MgRuIrSn (110) (F4̄3m, no. 216), 8.9 Å slab by GGA-PBEsol -> γ_surf 1.89 J/m^2
CrAsTe (Pca2₁, no. 29) by HSE12 -> magnetic moment per atom 1.00 μB/atom
BaSr₃Zr₄O₁₂ (Pm, no. 6), neutral V_O (site 1 of 8), relative to the pure elements, supercell of 40 atoms by r²SCAN+rVV10 -> ΔEf 7.20 eV
Sc₄Rh₂CuZn (101̄0) (R3̄m, no. 166), 5.3 Å slab by GGA-PBEsol -> work function Φ 3.45 eV
FeNiZn₂ (110) (P4/mmm, no. 123), 5.5 Å slab by HSE06 -> calculated energy gap 0.00 eV
Cs₂CaI₂Cl₂ (I4/mmm, no. 139) by r²SCAN (remark: doubtful: two programs disagree under PBEsol) -> average electron effective mass 0.44 m_0
PtAs (P3̄m1, no. 164), Cu_Pt, on 1 of 18 sublattice sites by GGA-PBEsol -> energy of substitution 1.11 eV
LiBeN (001) (P2₁/c, no. 14), 7.1 Å slab by HISS -> calculated energy gap 2.83 eV
ordered In₀.₅Ga₀.₅Se (Pmm2, no. 25), Cd_Ga (site 2 of 2), on 1 of 8 sublattice sites by r²SCAN+rVV10 (remark: doubtful: it includes the strain energy of another functional's geometry) -> energy of substitution 0.94 eV
Zn₂OSe (I4̄2d, no. 122) by GGA-PBEsol -> V/N 16.3 Å³ per atom
InCoTiS3 (P21/m) by r²SCAN -> DOS within ~0.4 eV of EF 0.286 states/eV per atom, spin polarization near the Fermi level -39.95 %, max. atomic spin moment ms 1.735 μB
W₃MoSi₂C₆ (P3m1, no. 156), neutral V_W (site 2 of 3), relative to the pure elements, supercell of 48 atoms by HSE06 (remark: doubtful: it includes the strain energy of another functional's geometry) -> ΔEf 2.06 eV
platinum digermanide (PtGe₂) (P1̄, no. 2) by r²SCAN -> DOS within ~0.4 eV of EF 0.398 states/eV per atom
La₂Ni₄P₃ (I4̄m2, no. 119) by GGA-PBEsol -> DOS within ~0.2 eV of EF 0.296 states/eV per atom, Voigt–Reuss–Hill shear modulus 68.79 GPa, E_Hill 177.8 GPa, elastic stiffness c11 242.9 GPa, elastic stiffness c12 86.06 GPa, elastic stiffness c13 95.22 GPa
ordered Cd₀.₈Hg₀.₂O (100) (C2/m, no. 12), 9.6 Å slab by r²SCAN -> work function Φ 4.97 eV
Ca₆PdAu₅ (010) (Cmmm, no. 65), 22.6 Å slab by r²SCAN -> average nearest-neighbor distance ⟨dNN⟩ 3.042 Å, slab thickness d between the centres of the outermost atoms 20.37 Å, minimum distance between any two atoms 2.949 Å
PdNiSn (100) (P2₁/m, no. 11), 7.7 Å slab by HSE06 (remark: doubtful: it includes the strain energy of another functional's geometry) -> γ_surf 1.38 J/m^2
W2Fe3P (P63/mmc), neutral P vacancy, 36-atom cell by GGA-PBEsol -> DOS within ~0.4 eV of EF 1.212 states/eV per atom, spin polarization near the Fermi level -19.29 %, total spin moment ms of the cell 15.29 μB, max. atomic spin moment ms 1.272 μB
BaPdAg₂In₄ (101̄0) (R3̄m, no. 166), 5.4 Å slab by optPBE-vdW -> DOS within ~0.2 eV of EF 0.481 states/eV per atom
Ca₃Sc₂HfAs₆ (C2/m, no. 12) by GGA-PBEsol -> E_f -1.17 eV per atom
ordered Rb₀.₅Li₀.₅Cl (100) (P4/nmm, no. 129), 11.8 Å slab by r²SCAN -> ionization potential 6.72 eV
Rb₂PdPtO₄ (Pm, no. 6) by r²SCAN-L -> DOS within ~0.4 eV of EF 0.719 states/eV per atom
CaPd₄P₂ (001) (P4₂/mnm, no. 136), 5.5 Å slab by HSE06 (remark: doubtful) -> DOS within ~0.2 eV of EF 0.570 states/eV per atom
CaAlAsO (P6₃mc, no. 186) by HLE16 -> average electron effective mass 0.38 m_0